Simulation summary

Cs3KAg2P2 (Pm)
functional: DFT (PBEsol)
remark: doubtful
mean electron mass: 0.43 m_e

rhombohedral Zn5S3Se2 (#160), -1.5% uniaxial strain along [0001]
functional: vdW-DF2
mean electron mass: 0.12 m_e

triclinic HgInBr4 (#2)
functional: HSE06+D3(BJ)
mean electron mass: 0.82 m_e

monoclinic C10H8N2 (#14), at 3 GPa
functional: r2SCAN+rVV10
mean electron mass: 3.15 m_e

rhombohedral Na5H4F (#166), +1% biaxial strain in the (0001) plane
functional: mBJ
mean electron mass: 0.66 m_e

PbGeSO6 (P312)
functional: hybrid DFT (HSE06)
mean electron mass: 0.83 m_e

C10H6Cl2N2S2 (P-1)
functional: r2SCAN+D3(BJ)
mean electron mass: 0.93 m_e

triclinic C9H6FNO3Se (#2)
functional: HSE12s
mean electron mass: 3.05 m_e